r²SCAN + one-dimensional multiphonon theory with HSE06 coupling gives the Cr$_\text{Ge}$ defect in diamond-cubic Ge in Fd$\bar{3}$m, No. 227 (net magnetization 2 μB (q = 0), 3 μB (q = -1)) (remark: may be a broken-symmetry spin state; the carrier changes its orbital on the way; from an extrapolated curve; other routes probably dominate; such values missed their lab check badly, and real capture can be far faster) a direct non-radiative multiphonon capture cross-section for electrons at 300 K, defect initially in charge state 0 of 6.2e-16 cm². PBEsol on r²SCAN+rVV10 geometries gives Be-alloyed rock-salt MgO containing 6 Be in place of Mg per 16 formula units (zero-stress geometry in P1, lowest-energy atomic arrangement found, axes chosen so that a$_{pc}$ ≤ b$_{pc}$ ≤ c$_{pc}$) (remark: this method missed its lab check; the rock-salt cell is probably only metastable; the rock-salt cell is far from its ideal form) an aa component of the electronic dielectric tensor of 3.06, an ε$_{∞}$ along b of 3.04 and a cc component of the high-frequency dielectric tensor ε$_{∞}$ of 3.10. r2SCAN predicts that the O-P pair (interstitial O and P on Al's site) in Al in Fm$\bar{3}$m, No. 225 (108-site supercell, pair separation 4.57 Å, 1 common host neighbor, O coordinated by 4 Al) (remark: not checked against measurements) has a binding energy (positive for attraction) of 0.022 eV. ωB97X-D3(BJ) gives gaseous NbBr3⁻ (quartet, anion of: niobium tribromide) a Nb(center)–Br(ligand) distance of 2.530 Å and a Br-Nb-Br bond angle of 120 °.